Calculated properties

Compound  Case  Method  Remark  Result
bare Ru(0001) surface  reaction Ru(tmm)(CO)3 → Ru(tmm)(CO)2* + CO* (Ru(tmm)(CO)3 = tricarbonyl(trimethylenemethane)ruthenium) at a full inhibitor layer of butylsilane (bound by SiH3(nBu) → SiC4H10* + H2; 6.3 per nm²), less one molecule per cell,, 1.57 nm² cell  optB88-vdW//r2SCAN+rVV10  not checked against measurements; a higher saddle may lie on the way; a spectator ligand has slipped on or left its metal; from a constrained structure, not a true saddle; other bonds change too; the inhibitors move aside, over an unknown barrier; the reference layer relaxed to a lower form  apparent activation energy relative to the separated reactants 2.91 eV; E_a from the adsorbed state 3.49 eV; change in transition-state energy on inhibition, inhibited minus uninhibited, most favourable site on each surface 6.06 eV
bare W(110)  reaction [C4H9S]* + LaCp3 → C5H5* + [C4H9S]La(C5H5)2 (LaCp3 = tris(cyclopentadienyl)lanthanum) at a full inhibitor layer of butanethiol (bound by BuSH → C4H9S* + ½ H2; 6.1 per nm²), 1.48 nm² cell  rev-vdW-DF2//r2SCAN+rVV10  not checked against measurements; an inhibitor lifts off the surface, over an unknown barrier; from a constrained structure, not a true saddle  apparent activation energy relative to the separated reactants 7.41 eV; E_a from the adsorbed state 7.95 eV
bare TiN(100)  reaction MoCl5 → MoCl4* + Cl* at a full inhibitor layer of octylphosphonic acid (bound by OctPO3H2 → PC8H18O3* + ½ H2; 5.0 per nm²), 1.78 nm² cell  r2SCAN+rVV10  not checked against measurements; an unconfirmed saddle  apparent activation energy relative to the separated reactants -0.42 eV; change in transition-state energy on inhibition, inhibited minus uninhibited, most favourable site on each surface 5.21 eV
a-SiO2 (4.1 OH/nm²)  reaction [C7H5O2]* + Ru(tmm)(CO)3 → [C7H5O2]Ru(tmm)(CO)2* + CO (Ru(tmm)(CO)3 = tricarbonyl(trimethylenemethane)ruthenium) at a full inhibitor layer of benzoic acid (bound by PhCOOH + OH* → C7H5O2* + H2O; 3.4 per nm²), 1.45 nm² cell  rev-vdW-DF2//r2SCAN+rVV10  not checked against measurements; one patch of a glass that a learned potential made; the slab has a lower form  apparent activation energy relative to the separated reactants 1.51 eV; E_a from the adsorbed state 2.01 eV; reaction energy from the separated reactants to the adsorbed products 1.09 eV; reaction energy including product desorption, relative to the separated reactants 1.22 eV
a-HfO2 (6.7 OH/nm²)  reaction O-H* + HfCpCl3 → O-Hf(C5H5)Cl2* + HCl (HfCpCl3 = trichloro(cyclopentadienyl)hafnium) at a full inhibitor layer of acetylacetone (enol) (bound by Hacac + OH* → C5H7O2* + H2O; 3.3 per nm²), less one molecule per cell,, 1.19 nm² cell  HSE06-D3(BJ)//r2SCAN+rVV10  not checked against measurements; from a constrained structure, not a true saddle; one patch of a glass that a learned potential made; the inhibitors move aside, over an unknown barrier; the true top may be higher  apparent activation energy relative to the separated reactants 0.25 eV; E_a from the adsorbed state 0.90 eV; change in transition-state energy on inhibition, inhibited minus uninhibited, most favourable site on each surface 1.66 eV
bare Cu(111)  reaction [C6H6N]* + CoCp(CO)2 → C5H5* + [C6H6N]Co(CO)2 (CoCp(CO)2 = dicarbonyl(cyclopentadienyl)cobalt) at a full inhibitor layer of aniline (bound by aniline → C6H6N* + ½ H2; 5.4 per nm²), 1.48 nm² cell  r2SCAN+rVV10  not checked against measurements; the top may be a constrained point on the way into the layer  apparent activation energy relative to the separated reactants 5.90 eV
amorphous Al2O3 with 7.2 OH per nm²  reaction O-[C5H10F3Si]* + MoO2Cl2 → O-MoOCl2(O[C5H10F3Si])* at a full inhibitor layer of (dimethylamino)dimethyl(3,3,3-trifluoropropyl)silane (bound by SiMe2(C2H4CF3)(NMe2) + H* → SiC5H10F3* + C2H7N; 1.8 per nm²), 1.11 nm² cell  r2SCAN+rVV10  not checked against measurements; one patch of a glass that a learned potential made; the slab has a lower form  apparent activation energy relative to the separated reactants 0.49 eV; E_a from the adsorbed state 0.94 eV; reaction energy from the separated reactants to the adsorbed products -0.78 eV